Calculated properties

## NbN [#225], stretched along [111] with all other stress components relaxed to a constant 2 GPa hydrostatic tension, stress and strain in excess of their hydrostatic values
r2SCAN results
remark: in r2SCAN the structure is unstable, or nearly so, even before it's strained
Nb-N bond length (most elongated bond of this type) under a tensile strain of 42.5%: 2.457 angstrom
Nb-N bond length (most elongated bond of this type) under a tensile strain of 45%: 2.480 angstrom
Nb-N bond length (most elongated bond of this type) under a tensile strain of 47.5%: 2.502 angstrom
Nb-N bond length (most elongated bond of this type) under a tensile strain of 50%: 2.525 angstrom
Nb-N bond length (most elongated bond of this type) under a tensile strain of 52.5%: 2.548 angstrom
Nb-N bond length (most elongated bond of this type) under a tensile strain of 55%: 2.571 angstrom

## a parallel bilayer of Bi2Te3 in AbCaB CaBcA stacking, sites lettered from the bottom, anions in capitals
optB86b-vdW results
remark: not checked against measurements; sensitive to the choice of valence shells
vertical distance between the nearest atomic planes of adjacent layers: 2.753 angstrom

## β-Si3N4(0001) surface terminated with 6.0 NH2 and 6.0 NH per nm², band of the antisymmetric N-H stretch of weakly hydrogen-bonded NH2 bonded to Si (4 modes per cell) at the reacting site before the step N-H* + HfCl4 → N-HfCl3* + HCl, 1.5 nm² supercell
r2SCAN+rVV10 results
remark: not checked against measurements
IR intensity per cell with the field normal to the surface: 15 km/mol

## Pt_Ni in a-Ni50Zr50, site-averaged
r2SCAN results
remark: not checked against measurements; a learned potential made the glass; only 2 sites gave a value; sites were chosen for an easy hop of the host's atom
binding energy of the solute–V_Ni pair at neighbouring sites (positive = bound): 0.11 eV
energy barrier for hopping into an adjacent Ni vacancy: 0.32 eV